Computed values

r2SCAN+SOC predicts that Pt5Cu (P4/mmm, tetragonal) has an average DOS within approximately ±0.2 eV of the Fermi level of 1.287 states/eV per atom.
PET-OMat-S (machine-learned potential) predicts that CdMg2Te3 (Cc, monoclinic) has a heat of formation of -0.7 eV atom⁻¹.
rVV10 gives ordered Si0.25Ge0.75S (Cm, monoclinic) a cell volume per atom of 24 Å3/atom.
DFT-HSE06 gives CsKPdSi2 (P-6m2) a calculated band-gap energy of 1.0 eV.
DFT (LDA) predicts that ScGa2AlN4 (I-4, tetragonal) (remark: doubtful: it includes the strain energy of another functional's geometry) has a heat of formation of -1.2 eV atom⁻¹.
DFT-HSE06 predicts that ordered Mg0.5Zn0.5S (Pmc21, orthorhombic) has a calculated smallest direct gap of 3.913 eV.
PET-OMat-S (machine-learned potential) gives WTa2V3C3 (P3m1, trigonal) a cell volume per atom of 12 Å3/atom.
optB86b-vdW predicts that Pt3Pd (Pm-3m, cubic) (same cell size and shape as Pt3Ag) has an average DOS within approximately ±0.2 eV of the Fermi level of 1.935 states/eV per atom.
DFT-PBEsol gives Lu2Mn3NiSi4 (C222, orthorhombic) a magnetization M of 0.4 μ_B/atom.
DFT-PBEsol gives MoIr (P4/mmm, tetragonal) a heat of formation of -0.3 eV atom⁻¹.
PET-MAD-S 1.6 (machine-learned potential) gives NbCu (P63/mmc, hexagonal) (remark: doubtful: it relaxed to a cell whose proportions differ from the given one's by over 8%) a stiffness matrix element C44 of 73.18 GPa, a ν (Hill average) of 0.388, a longitudinal sound velocity vl (polycrystalline) of 4.905 km s⁻¹, a shear sound speed (polycrystalline) of 2.099 km s⁻¹ and a Debye temperature (elastic) of 277.8 K.
DFT-HSE06 gives SrZnSbH (P3m1) a calculated band-gap energy of 1.8 eV.
r2SCAN+D3(BJ)-ATM gives CdInAlO4 (Imma, orthorhombic) an electron effective mass of 0.26 m_e.
DFT-r2SCAN gives ordered Hf1.5Zr0.5Sn (P-4m2, tetragonal) ((001) biaxial strain, ε = -1.5%) (remark: without LO-TO splitting) a highest optical phonon frequency at Γ of 240 cm-1.
Experimentally, unstrained BeO (P63mc) has a band gap of 10.6 eV. DFT-HSE06 gives β-beryllium oxide ((001) biaxial strain, ε = -1.2%) a calculated band-gap energy of 9.2 eV.
DFT-PBEsol predicts that RuCuGa2 (P4/mmm, tetragonal) has an average DOS within approximately ±0.2 eV of the Fermi level of 0.480 states/eV per atom, a stiffness matrix element C11 of 269.8 GPa, a stiffness matrix element C12 of 99.48 GPa, a stiffness matrix element C13 of 152.3 GPa, a stiffness matrix element C33 of 237.8 GPa and a stiffness matrix element C44 of 89.59 GPa.
PBEsol+D3(BJ) predicts that SrCdCu4O6 (Pmm2, orthorhombic) (remark: doubtful: it includes the strain energy of another functional's geometry) has a heat of formation of -1.1 eV atom⁻¹.
HISS predicts that CsKIn2O2 (Cm, monoclinic) ([001]–[010] shear strain: +2.4%) has a calculated smallest direct gap of 2.092 eV, a strain energy per atom of 0.793 meV per atom and a σ_shear of 0.405 GPa.
AK13 gives LiRuF6 (R-3, rhombohedral) a largest local magnetic moment (spin contribution) of 2.229 μB.
DFT-HSE06 predicts that B1 titanium carbide (+1% uniaxial deformation along [111]) (remark: without LO-TO splitting) has a highest optical phonon frequency at Γ of 527 cm-1.
MACE-MPA-0 (machine-learned potential) predicts that Sc2S2Te (Immm, orthorhombic) has a compression modulus of 43 GPa.
r2SCAN+rVV10 predicts that Ti3Te4 (R-3m) has a softest optical mode frequency at q = 0 (negative if unstable) of 39.14 cm-1.
MACE-MPA-0 (machine-learned potential) gives LaY3C8 (Immm, orthorhombic) a shear sound speed (polycrystalline) of 2.609 km s⁻¹ and a Debye temperature (elastic) of 355.7 K.
DFT-r2SCAN predicts that ordered GaAs0.25Sb0.75 (R3m, rhombohedral) has a cell volume per atom of 27 Å3/atom.